DFT results

## Nb2CuAs (niobium copper arsenide) in P2_1/m
r²SCAN results
colour CIELAB (L*): 77
colour CIELAB (a*): 1
colour CIELAB (b*): 2
colour CIELAB (C*): 2

## ScTi3Sn2C2 (scandium titanium tin carbide) in P3m1
r²SCAN results
colour CIELAB (L*): 76
colour CIELAB (a*): 1
colour CIELAB (b*): 4
colour CIELAB (C*): 4

## Ca2PdPt3Zn4 intermetallic in P-4m2
r²SCAN results
colour CIELAB (L*): 84
colour CIELAB (a*): -2
colour CIELAB (b*): 8
colour CIELAB (C*): 8

## FeNbTe2 (iron niobium telluride) in P2_1/c
r²SCAN+rVV10 results
colour CIELAB (L*): 70
colour CIELAB (a*): 0.00
colour CIELAB (b*): 0.00
colour CIELAB (C*): 1

## Pd3PtAg4 in Immm
r²SCAN results
colour CIELAB (L*): 81
colour CIELAB (a*): 2
colour CIELAB (b*): 5
colour CIELAB (C*): 5

## Pd5Cu2In intermetallic in I4/mmm
r²SCAN results
colour CIELAB (L*): 83
colour CIELAB (a*): 0.00
colour CIELAB (b*): 4
colour CIELAB (C*): 4

## Zr3Rh4Sn intermetallic in Pm
r²SCAN results
colour CIELAB (L*): 77
colour CIELAB (a*): -3
colour CIELAB (b*): 1
colour CIELAB (C*): 3

## Zr2TiPd3 in Cmmm
r²SCAN results
colour CIELAB (L*): 76
colour CIELAB (a*): 4
colour CIELAB (b*): 10
colour CIELAB (C*): 11

## Sc5Ir4Al intermetallic in P4/mmm
r²SCAN results
colour CIELAB (L*): 77
colour CIELAB (a*): 3
colour CIELAB (b*): 12
colour CIELAB (C*): 13

## Ru2B3 (ruthenium boride) in P6_3/mmc
r²SCAN results
colour CIELAB (L*): 69
colour CIELAB (a*): 3
colour CIELAB (b*): -6
colour CIELAB (C*): 6

## Mg3Ag3Ga2 in P-62m
r²SCAN results
colour CIELAB (L*): 88
colour CIELAB (a*): -3
colour CIELAB (b*): -2
colour CIELAB (C*): 4

## BaNi5Ge3 (barium nickel germanide) in Cmcm
r²SCAN results
colour CIELAB (L*): 79
colour CIELAB (a*): 0.00
colour CIELAB (b*): 5
colour CIELAB (C*): 5

## IrPdP (iridium palladium phosphide) in P4/nmm
r²SCAN results
colour CIELAB (L*): 74
colour CIELAB (a*): 6
colour CIELAB (b*): 0.00
colour CIELAB (C*): 6

## LaGa2Ge (lanthanum gallium germanide) in P4/mmm
r²SCAN results
colour CIELAB (L*): 89
colour CIELAB (a*): -2
colour CIELAB (b*): 2
colour CIELAB (C*): 3

## BaMgGa intermetallic in Pnma
r²SCAN results
colour CIELAB (L*): 77
colour CIELAB (a*): 2
colour CIELAB (b*): -4
colour CIELAB (C*): 4

## HfRhCuZn intermetallic in I-4m2
r²SCAN results
colour CIELAB (L*): 77
colour CIELAB (a*): 1
colour CIELAB (b*): 6
colour CIELAB (C*): 6

## PtZnSi in Pnma
r²SCAN results
colour CIELAB (L*): 79
colour CIELAB (a*): -2
colour CIELAB (b*): 4
colour CIELAB (C*): 5

## TmPdAl intermetallic in Pnma
r²SCAN results
colour CIELAB (L*): 81
colour CIELAB (a*): -1
colour CIELAB (b*): 2
colour CIELAB (C*): 3

## AgTeSe in R3m
r²SCAN+rVV10 results
colour CIELAB (L*): 63
colour CIELAB (a*): 6
colour CIELAB (b*): 8
colour CIELAB (C*): 10

## YPd12Sn3 intermetallic in P4/mmm
r²SCAN results
colour CIELAB (L*): 84
colour CIELAB (a*): -3
colour CIELAB (b*): 6
colour CIELAB (C*): 7

## GaTi4N2S in P-6m2
r²SCAN results
colour CIELAB (L*): 79
colour CIELAB (a*): -3
colour CIELAB (b*): 7
colour CIELAB (C*): 7

## LiSr2AlSi2 (lithium strontium aluminum silicide) in Ibam
r²SCAN results
colour CIELAB (L*): 73
colour CIELAB (a*): 0.00
colour CIELAB (b*): -6
colour CIELAB (C*): 6

## Ba4Se2IBr in P2/m
r²SCAN+rVV10 results
colour CIELAB (L*): 21
colour CIELAB (a*): 23
colour CIELAB (b*): -10
colour CIELAB (C*): 25

## Nd2BiO2 (neodymium bismuth oxide) in I4/mmm
r²SCAN results
colour CIELAB (L*): 53
colour CIELAB (a*): 45
colour CIELAB (b*): 7
colour CIELAB (C*): 46